Simulation summary

| Crystal | System | Method | Remark | Result |
|---|---|---|---|---|
| wurtzite AlN co-doped with 25% Mg and 25% Zr on the cation sublattice, with the dopants filling adjacent basal planes one after another | supercell of Al24Mg12Zr12N48, σij = 0 for all components | r²SCAN+rVV10 | - | static dielectric tensor component ε11 = ε22 at constant strain (3 ∥ c) 10.21; static dielectric constant along c at fixed strain 11.21 |
| N on O's site in amorphous InGaZnO4 of low density (5.53 g/cm³) | at an O site originally bonded to Ga at 1.86 Å, Zn at 1.96 Å, In at 2.11 Å, Fermi level at the conduction band minimum, against ½N2 and ½O2 | DD-PBE0 | a learned potential made the glass; not checked against measurements, and a related check on crystals missed; a single hole may be bound too weakly; one site in one model | E^f (q = 0) 4.48 eV |
| B4 ZnO | V_O-H_i pair, overall spin moment 1 μB when the defect charge is +2, 0 μB when it is +1, metastable arrangement when it is +1 | HSE06 | one charge is never the lowest (negative U); the pair isn't bound at some charges; such barriers missed their lab check, and real ones can be far lower | classical electron capture barrier at charge +2 from the configuration coordinate diagram 0.12 eV; nonradiative electron capture barrier in the Marcus approximation, charge state +2 before capture 0.09 eV; Eb,p (classical, CC diagram, q = +1 before capture) 0.01 eV; Eb (Marcus), hole capture, q = +1 0.01 eV |
| gaseous CuF(vtms) | name: fluoro(vinyltrimethylsilane)copper | ωB97M-V//ωB97X-D3(BJ) | - | Cu 3d character of the orbital vacated on vertical ionization 67 %; F 2p character of the orbital vacated on vertical ionization 14 %; Cu 4s character of the orbital vacated on vertical ionization 11 %; C 2p character of the orbital vacated on vertical ionization 5 %; root-mean-square (RMS) radius of the orbital from which the electron is removed in vertical ionization 1.2 Å |
| amorphous InGaZnO_x (In/Ga/Zn molar ratio 1/2/1) | O atom (bonded to 2 In and 2 Ga; 3.22 Å from the defect) at an O vacancy (charge 0; the missing O was bonded to 3 In; nearest metals In at 1.8 Å, In at 2.0 Å, In at 2.6 Å, Ga at 3.4 Å and Ga at 4.0 Å) | LAK on r²SCAN geometries | such values missed their lab check; a learned potential made the glass; includes a lasting rearrangement of the glass | NQCC C_Q for ¹⁷O -2.92 MHz |
| α-cristobalite SiO2(101) surface with 4.9 single silanol groups per nm² | band of the O-H stretch of OH bonded to Si (the higher in wavenumber of 2 such; one mode per cell) at the reacting site after the step O-H* + SiH2I2 → O-SiH2I* + HI, supercell cross-section 1.6 nm² | rev-vdW-DF2 | not checked against measurements; the product may have lower forms | integrated IR absorption intensity per cell, polarised along the surface normal 33 km/mol |
| an interstitial N2 molecule in amorphous In-Ga oxide (In:Ga = 2:1) | at a site beside a void where it rests at charge 0 as an N2 molecule, with N bonded to Ga at 2.32 Å, and N bonded to In at 2.41 Å, Fermi level at the conduction band minimum, against N2 gas | DD-PBE0 | a learned potential made the glass; not checked against measurements; without dispersion; one site in one model | E^f (q = 0) 2.36 eV |
| amorphous Ga-Zn oxide (Ga:Zn = 1:1) | O atom (bonded to 1 Ga and 2 Zn; 3.54 Å from the defect) at an O vacancy (charge +2; the missing O was bonded to 1 Ga and 3 Zn; nearest metals Ga at 2.1 Å, Zn at 2.2 Å, Zn at 2.2 Å, Zn at 2.2 Å and Ga at 3.0 Å) | r²SCAN | such values missed their lab check; a learned potential made the glass; includes a lasting rearrangement of the glass | NQCC C_Q for ¹⁷O 5.33 MHz; asymmetry parameter of the nuclear quadrupole interaction 0.22 |